Cu2HgSnSe2Te2 [P1], P1 order with 50% unlike pairs by PET-OMAD-S (machine-learned potential) -> transverse speed of sound in a polycrystal 1.492 km/s, elastic Debye temperature 167.4 K
CaH$_2$F$_4$ [Fddd, No. 70] by DFT-PBEsol -> transverse speed of sound in a polycrystal 3.029 km/s, elastic Debye temperature 460.4 K
La$_2$MnCo$_3$P$_4$ [P-4m2, No. 115], cell parameters taken from La$_2$MnIr$_3$P$_4$ by DFT-PBEsol -> transverse speed of sound in a polycrystal 3.070 km/s, elastic Debye temperature 398.0 K
Cs$_2$YBiS$_4$ [P2/m, No. 10] by DFT (r2SCAN) -> transverse speed of sound in a polycrystal 2.290 km/s, elastic Debye temperature 243.8 K
Ba$_2$AgNiSb$_2$ [P-6m2, No. 187] by DFT (r2SCAN) -> transverse speed of sound in a polycrystal 1.964 km/s, elastic Debye temperature 209.4 K
HgZnSeTe [C2], P1 order with 50% unlike pairs by Stillinger-Weber (force field) -> transverse speed of sound in a polycrystal 1.789 km/s, elastic Debye temperature 196.6 K
Ca$_2$AgBiSe$_4$ [P2/m, No. 10] by DFT (r2SCAN) -> transverse speed of sound in a polycrystal 2.158 km/s, elastic Debye temperature 242.6 K
K$_2$Ga$_2$IBr$_5$ [P1, No. 1] by DFT (r2SCAN) -> transverse speed of sound in a polycrystal 1.073 km/s, elastic Debye temperature 109.9 K
Pd2NiIn [P4/mmm] by hybrid DFT (HSE06) -> transverse speed of sound in a polycrystal 2.319 km/s, elastic Debye temperature 311.6 K
Ta$_3$Pd [Cmmm, No. 65] by hybrid DFT (HSE06) -> transverse speed of sound in a polycrystal 1.721 km/s, elastic Debye temperature 225.0 K
K2LiP [Cmcm] by DFT-PBEsol -> transverse speed of sound in a polycrystal 2.438 km/s, elastic Debye temperature 266.6 K
CsAgAu$_2$Se$_2$ [C2/m, No. 12] by DFT-PBEsol -> transverse speed of sound in a polycrystal 0.982 km/s, elastic Debye temperature 103.9 K
FeRh$_7$ [I4/mmm, No. 139] by DFT-PBEsol -> transverse speed of sound in a polycrystal 3.586 km/s, elastic Debye temperature 500.9 K
HfCr$_4$Zn$_3$ [P4/mmm, No. 123] by DFT (r2SCAN) (remark: not the ground state) -> transverse speed of sound in a polycrystal 2.674 km/s, elastic Debye temperature 355.4 K
Ca$_2$CdTe$_3$ [Immm, No. 71] by DFT (LDA) -> transverse speed of sound in a polycrystal 2.114 km/s, elastic Debye temperature 229.3 K
Y$_2$Mn$_3$RuSi$_4$ [P-4m2, No. 115] by DFT-PBEsol -> transverse speed of sound in a polycrystal 3.688 km/s, elastic Debye temperature 490.4 K